DFT results

## SrCrO4 [I41/a]
r²SCAN+rVV10 results
ρ: 4.14 g/cc
energy relative to the most stable decomposition products: 10 meV/atom
cohesive energy per atom: 5.43 eV atom⁻¹
observed: SrCrO4 (monoclinic, P21/c): density 3.895 g/cm³ (288 K)

## LiVF6 [R-3]
r²SCAN+rVV10 results
net magnetization: 0.00 μB/atom

## Na4SnO3 [Cc]
r²SCAN+rVV10 results
average volume per atom: 16.3 Å3/atom

## CF3/As-modified Ge(111) (θ_CF3 = 2/3, θ_As = 1/3)
GGA-PBEsol results
remark: counted from the hydrogen-terminated face
induced surface stress Δσ_s: 0.392 N/m

## Na3TaTe4 [P-43m]
r²SCAN+rVV10 results
average volume per atom: 52.1 Å3/atom

## NaLaSiSe4 [I-4]
r²SCAN+rVV10 results
ρ: 4.62 g/cc
energy relative to the most stable decomposition products: 78 meV/atom
cohesive energy per atom: 4.33 eV atom⁻¹

## AuTe2I [P2_1/c]
r²SCAN+rVV10 results
computed bandgap energy: 1.14 eV

## K3AsSe3 [P2_13]
HSE results
computed minimum direct energy gap: 3.02 eV

## Ti3Sn2C2 [P-3m1]
GGA-PBE results
net magnetization: 0.00 μB/atom

## FeRuP [Pnma]
r²SCAN results
maximum local moment m_max: 1.71 Bohr magnetons
saturation magnetic polarisation J_s: 0.00 T
absolute spin polarisation at the Fermi level: 0.0 %
FM stabilisation energy against the most favourable competing order: -40 meV per magnetic atom

## WOsSi3 [I4mm]
r²SCAN results
ρ: 11.48 g/cc
energy relative to the most stable decomposition products: 217 meV/atom
cohesive energy per atom: 6.17 eV atom⁻¹
D(E_F): 0.25 per eV per atom

## La2Br3Cl3 [P-6]
r²SCAN+D3 results
average volume per atom: 28.5 Å3/atom

## Pt3Ge/Rh(111) at +1.5% strain, 250 °C
Our DFT code (PBE) results
lowest energy of exchange with the subsurface layer: 0.25 eV
adsorbate–substrate stretch frequency of on-top CO: 474 1/cm
desorption temperature: 382 K
θ_CO: 0.23 ML

## ZrSn2O6 [Pbcn]
r²SCAN results
computed bandgap energy: 3.28 eV

## Gd3O4I [I-4m2]
BEEF-vdW results
ρ: 6.57 g/cc

## WSe2 (dopant: Ta, doping density: 10^20.65/cm³, growth: 1100 °C at anion share 0.5)
VASP (PBEsol with hybrid band edges) results
log10 of the hole concentration in cm⁻³: 20.65
acceptor level E_A: 0.158 eV
base-10 logarithm of the equilibrium solubility in cm⁻³: 20.84
supersaturation (μ − μ_sat): -0.125 eV

## Sr2H3Br [P-3m1]
r²SCAN results
ρ: 3.95 g/cc
energy relative to the most stable decomposition products: 5 meV/atom
cohesive energy per atom: 3.12 eV atom⁻¹

## NdLuO2Se [Pnnm]
r²SCAN results
ρ: 7.95 g/cc
energy relative to the most stable decomposition products: 31 meV/atom

## Zr2Rh [I4/mcm], (110) facet
GGA-PBE results
surface energy σ: 1.74 J/m^2

## PaAl4 [Imma]
r²SCAN results
heat of formation: -0.23 eV atom⁻¹

## GaSb (dopant: Be, doping density: 10^19.55/cm³, growth: 500 °C at anion share 0.7)
Our DFT code (r²SCAN) results
remark: an upper limit
decimal logarithm of the compensation charge density in cm⁻³: 12

## threefold-coordinated oxygen vacancy adjacent to Nb and Si in HfO2 at Δμ(O) = −3 eV
VASP (PBEsol, Makov-Payne) results
structural relaxation energy associated with the first electron: 0.860 eV
E_opt of the first trapped electron: 2.53 eV
defect correlation energy U: 0.462 eV
E_binding: 0.389 eV

## Sc3Zr [I4/mmm]
GGA-PBE results
ρ: 3.93 g/cc
energy relative to the most stable decomposition products: 44 meV/atom
cohesive energy per atom: 4.61 eV atom⁻¹
D(E_F): 1.51 per eV per atom

## layer of Al3GaP4 on +2.5%-strained GaP, starting with the anion plane
GGA-PBEsol results
magnitude of ε_barrier: 2.05 %